Hf2ZrS4Te2 [C2/m], sheet, 1 layer / HSE12s+SOC / computed energy gap: 0.50 eV
zinc-blende beryllium polonide(110) surface [F-43m], 6.2 Å thin film / HISS+SOC / electron affinity χ: 3.76 eV
CaCu2GeS4 [I-42m], substitutional P on the S site (PS), 1 in every 16 substituted / r2SCAN / net spin magnetization integrated over the cell: 1 μ_B / largest atomic spin magnetic moment: 0.169 μ_B
Ag7In6 [R-3m], (10-11) surface, 4.8 Å film / HSE06 (remark: doubtful: it includes the strain energy of another functional's geometry) / surface formation energy: 0.66 J/m²
uranium monoantimonide [Fm-3m] / r2SCAN / average DOS within approximately ±0.4 eV of the Fermi level: 1.261 states/eV per atom / DOS spin polarization near EF: 76.19 % / largest atomic spin magnetic moment: 2.615 μ_B [lab value: ordered moment 2.82 μB (NaCl type, for U, extrapolated to 0 K, neutron diffraction)]
TaW3S4Se4 [Pm], substitutional Bi on the W site (BiW) (site 3 of 3), 1 in every 6 substituted / GAM / average DOS within approximately ±0.4 eV of the Fermi level: 0.410 states/eV per atom
ordered Mg2PtIn0.5Al0.5 [P-6m2], substitutional Zn on the In site (ZnIn), 1 in every 4 substituted / PET-MAD-S 1.6 (machine-learned potential) / substitutional energy: -0.05 eV
nickel monoboride [C2/c], neutral interstitial H (H_{i}), in the boron-rich limit, using a cell of 32 atoms / PBEsol / formation enthalpy: 1.06 eV